[optB88-vdW//r²SCAN+rVV10] bare W(110) surface, reaction Hf(NMe2)4 → C8H23HfN4* + H* (by C-H scission; Hf(NMe2)4 = tetrakis(dimethylamido)hafnium) at a full inhibitor layer of hexanethiol (bound by HexSH → C6H13S* + ½ H2; 6.1 per nm²), less one molecule per cell,, 1.48 nm² surface unit cell (remark: not checked against measurements; from a constrained structure, not a true saddle; the inhibitors move aside, over an unknown barrier; the reference layer relaxed to a lower form): energy of the transition state with respect to the separated reactants = 5.31 eV, activation barrier relative to the adsorbed state = 6.34 eV, ΔE_TS, inhibited minus uninhibited surface, each at its best site = 8.24 eV
[ωB97M-V//r²SCAN+rVV10] a-HfO2 with an OH site density of 6.7 sites/nm², reaction Hf(NMe2)4 → HfC8H24N4(H)* (in which the surface's O-H bond parts, with what it took from the surface in brackets; Hf(NMe2)4 = tetrakis(dimethylamido)hafnium) at a full inhibitor layer of ethanol (bound by EtOH + OH* → C2H5O* + H2O; 5.9 per nm²), less one molecule per cell,, 1.19 nm² surface unit cell (remark: not checked against measurements; one patch of a glass that a learned potential made): energy of the transition state with respect to the separated reactants = -0.17 eV, activation barrier relative to the adsorbed state = 0.80 eV, ΔE_TS, inhibited minus uninhibited surface, each at its best site = 2.47 eV
[optB88-vdW//r²SCAN+rVV10] bare (100) face of TiN, reaction [C2H5O]* + Ru(tmm)(CO)3 → [C2H5O]Ru(tmm)(CO)2* + CO (Ru(tmm)(CO)3 = tricarbonyl(trimethylenemethane)ruthenium) at a full inhibitor layer of ethanol (bound by EtOH → C2H5O* + ½ H2; 6.7 per nm²), 1.78 nm² surface unit cell (remark: not checked against measurements; from a constrained structure, not a true saddle): energy of the transition state with respect to the separated reactants = 5.01 eV
[rev-vdW-DF2//r²SCAN+rVV10] bare Cu(111) surface, reaction AlMe2(OiPr) → C5H12AlO* + H* (by C-H scission; AlMe2(OiPr) = isopropoxodimethylaluminium) at a full inhibitor layer of acetylacetone (enol) (bound by Hacac → C5H7O2* + ½ H2; 2.7 per nm²), 1.48 nm² surface unit cell (remark: not checked against measurements; the inhibitors move aside, over an unknown barrier): energy of the transition state with respect to the separated reactants = 1.01 eV, activation barrier relative to the adsorbed state = 2.13 eV, ΔE_TS, inhibited minus uninhibited surface, each at its best site = 1.36 eV, E(adsorbed products) − E(separated reactants) = -0.84 eV
[rev-vdW-DF2//r²SCAN+rVV10] a-SiO2 with an OH site density of 4.1 sites/nm², reaction O-H* + HfCl4 → O-HfCl3* + HCl at a full inhibitor layer of trimethoxy(propyl)silane (bound by Si(nPr)(OMe)3 + H* → SiC5H13O2* + CH4O; 2.8 per nm²), less one molecule per cell,, 1.45 nm² surface unit cell (remark: not checked against measurements; an unconfirmed saddle; one patch of a glass that a learned potential made; the slab has a lower form): energy of the transition state with respect to the separated reactants = -0.63 eV, activation barrier relative to the adsorbed state = 0.41 eV, ΔE_TS, inhibited minus uninhibited surface, each at its best site = -0.16 eV
[optB88-vdW//r²SCAN+rVV10] a-InGaZnO4 with an OH site density of 6.9 sites/nm², reaction O-H* + Ru(EtCp)2 → O-Ru(EtCp)* + EtCpH (Ru(EtCp)2 = bis(ethylcyclopentadienyl)ruthenium) at a full inhibitor layer of (dimethylamino)trimethylsilane (bound by SiMe3(NMe2) + H* → SiC3H9* + C2H7N; 3.4 per nm²), 1.16 nm² surface unit cell (remark: not checked against measurements; from a constrained structure, not a true saddle; one patch of a glass that a learned potential made; the slab has a lower form): energy of the transition state with respect to the separated reactants = 4.17 eV, ΔE_TS, inhibited minus uninhibited surface, each at its best site = 3.85 eV
[r²SCAN on r²SCAN+rVV10 geometries] phosphosilicate glass with one P to eight Si (modelled as Si32P4O74), reaction P=O + H2O → P(OH)-OH of one molecule with one P=O bond, at one 1.45 Å bond picked as typical, with the attacked P bonded to O at 1.45, O at 1.55, O at 1.55 and O at 1.59 Å, and the double bond's O to 1 P (remark: barely checked against measurements; the glass is a bond-switching model; probably about 0.2 eV too low, to judge by coupled cluster on molecules): E_TS (vs. free gas + empty glass) = 1.24 eV, E_act with respect to the molecule's most favorable state next to the bond = 1.62 eV
[r²SCAN+rVV10] bare Co(0001) surface, reaction CoCp2 → C10H9Co* + H* (by C-H scission; CoCp2 = bis(cyclopentadienyl)cobalt) at a full inhibitor layer of bis(dimethylamino)dimethylsilane (bound by SiMe2(NMe2)2 → SiC6H17N2* + ½ H2; 0.7 per nm²), 1.47 nm² surface unit cell (remark: not checked against measurements; its electronic state is in doubt): energy of the transition state with respect to the separated reactants = -0.88 eV, activation barrier relative to the adsorbed state = 0.14 eV, ΔE_TS, inhibited minus uninhibited surface, each at its best site = 0.12 eV